Formula; Symmetry; Case; Method; Remark; Net moment [μB per atom]; observed
Mg2Sc3MnS8; R-3m, No. 166; -; DFT-LDA; doubtful: the smearing may have much effect on the result; 0.3; -
UNi2Si2; P4/nmm, No. 129; -; r2SCAN meta-GGA; not the ground state; 0.5; -
MnFePb2; P4/mmm, No. 123; -; DFT (PBEsol); -; 1.6; -
ScMnAsO; P4/nmm, No. 129; 90-degree spiral spin configuration; HSE06 hybrid DFT; doubtful; 0.0; -
Sr2UNiO6; Fm-3m, No. 225; -; DFT (PBEsol); -; 0.2; -
FeCo3Pt; P21/m, No. 11; -; HSE06 hybrid DFT; -; 1.9; -
Ta3Nb2Fe; Cmmm, No. 65; spins antiparallel between neighbouring (110) planes; r2SCAN meta-GGA; -; 0.0; -
C4H8CuN2O4; P21/c, No. 14; -; r2SCAN+rVV10; -; 0.1; -
CoIn4Cu5; P3m1, No. 156; -; DFT (PBEsol); -; 0.1; -
CaCo5; P6/mmm, No. 191; -; DFT (PBEsol); -; 1.3; -
Zr2VNi4Si4; Imm2, No. 44; -; r2SCAN meta-GGA; -; 0.1; -
MnPt2Al; Cmmm; +3% biaxial strain in the (010) plane; PBEsol+SOC; not the ground state; 1.1; -
cerous bromide; P63/m, No. 176; -; DFT-LDA; -; 0.2; -
UPt2Si2; I4/mmm, No. 139; -; PBEsol+SOC; -; 0.0; -
Ca4FeNi2C5; C2/m, No. 12; -; r2SCAN meta-GGA; not the ground state; 0.2; -
MgMn2Sn2O5; Cm; -; HISS; not the ground state; 1.0; -
TiVO4; I-4m2, No. 119; -; sX-LDA; -; 0.2; -
URhSn; P-62m, No. 189; -; DFT-LDA; -; 0.7; -
Cd3MnS3Se; Amm2, No. 38; (001) in-plane biaxial strain of +2%, no out-of-plane cell relaxation; TASK; -; 0.6; -
NiCr2SnO6; R3, No. 146; (11-20) biaxial strain, ε = -0.75%; DFT (PBEsol); -; 0.4; -
Sr2HfMoO6; Fm-3m, No. 225; at the lattice parameters of Ba2HfMoO6; rMS-RPBEl; doubtful: the cells may be in different spin or electronic states, so their differences needn't come from the stated change; 0.2; -
Cr2SnC; R3m, No. 160; -; HSE06 hybrid DFT; -; 1.5; -
PbCrF6; I4/mmm, No. 139; at the lattice parameters of PbMoF6; DFT (PBEsol); -; 0.2; -
Fe7Al2; P-3m1, No. 164; at p = 2.5 GPa; DFT (PBEsol); -; 1.5; -
ErNiAs; F-43m, No. 216; -; PBEsol+U; -; 1.0; -
BaNi3Si; P4/nmm, No. 129; at the lattice parameters of BaAu3Si; HSE06 hybrid DFT; -; 0.4; -
DyAgCu4; F-43m; on the lattice of UAgCu4; HLE17; -; 0.8; unstrained DyAgCu4 (AuBe5 type, F-43m): saturation moment per atom 1.47 μB (polycrystal, 4.2 K, extrapolated to infinite field, Faraday magnetization)
CaCoSb2; P4/nmm, No. 129; -; r2SCAN meta-GGA; -; 0.2; -
Fe14CoCd; Cmmm; -; DFT (PBEsol); -; 2.1; -
RbVS2O8; C2/m, No. 12; at the lattice parameters of KVS2O8; DFT (PBEsol); -; 0.2; -
Y2Fe3CoGe4; C222; -; vdW-DF2; -; 0.0; -
Mn4SnC2As; P-6m2, No. 187; -; r2SCAN meta-GGA; not the ground state; 1.3; -